First-principles data

- ordered Zr0.5Ti2.5N2 [C2/m]: DFT-r2SCAN stiffness coefficient c46 -14.3 GPa
- CrGeSe3 [P2_1/m]: r2SCAN+rVV10 stiffness coefficient c46 -3.8 GPa
- Ni3Sb(PO4)4 [Pm]: r2SCAN+U stiffness coefficient c44 53.2 GPa, stiffness coefficient c55 50.4 GPa, stiffness coefficient c66 40.5 GPa, stiffness coefficient c15 -0.5 GPa, stiffness coefficient c25 0.4 GPa, stiffness coefficient c35 9.0 GPa
- CeS3Sc [Pnma]: DFT-r2SCAN stiffness coefficient c44 28.0 GPa, stiffness coefficient c55 44.2 GPa, stiffness coefficient c66 49.4 GPa
- Cr2O16P5 [P2/c]: r2SCAN+U stiffness coefficient c44 33.2 GPa, stiffness coefficient c55 44.5 GPa, stiffness coefficient c66 38.1 GPa, stiffness coefficient c15 -2.5 GPa, stiffness coefficient c25 -10.7 GPa, stiffness coefficient c35 2.3 GPa
- C5H8O5Zn [P2_1/c]: r2SCAN+rVV10 stiffness coefficient c44 26.2 GPa, stiffness coefficient c55 8.4 GPa, stiffness coefficient c66 8.4 GPa, stiffness coefficient c15 1.3 GPa, stiffness coefficient c25 0.3 GPa, stiffness coefficient c35 -5.8 GPa
- AgBa4O [Cmcm]: DFT-r2SCAN stiffness coefficient c11 21.6 GPa, stiffness coefficient c12 3.5 GPa, stiffness coefficient c13 11.4 GPa, stiffness coefficient c22 14.2 GPa, stiffness coefficient c23 12.9 GPa, stiffness coefficient c33 31.2 GPa
- O5S2Sm2Ti2 [I4/mmm]: DFT-r2SCAN stiffness coefficient c11 262 GPa, stiffness coefficient c12 92.5 GPa, stiffness coefficient c13 99.3 GPa, stiffness coefficient c33 176 GPa, stiffness coefficient c44 49.0 GPa, stiffness coefficient c66 116 GPa
- AgCoCuLa2 [P2_1/m]: DFT-r2SCAN stiffness coefficient c44 20.9 GPa, stiffness coefficient c55 19.2 GPa, stiffness coefficient c66 26.0 GPa, stiffness coefficient c15 1.7 GPa, stiffness coefficient c25 8.3 GPa, stiffness coefficient c35 4.4 GPa
- CuRhY2 [P2_1/m]: DFT-r2SCAN stiffness coefficient c44 24.8 GPa, stiffness coefficient c55 27.9 GPa, stiffness coefficient c66 38.5 GPa, stiffness coefficient c15 0.9 GPa, stiffness coefficient c25 0.8 GPa, stiffness coefficient c35 5.0 GPa
- Au7Pd [Fm-3m]: DFT-r2SCAN stiffness coefficient c11 178 GPa, stiffness coefficient c12 148 GPa, stiffness coefficient c44 35.6 GPa
- HfOTi2 [Cmmm]: DFT-r2SCAN stiffness coefficient c44 86.0 GPa, stiffness coefficient c55 110 GPa, stiffness coefficient c66 103 GPa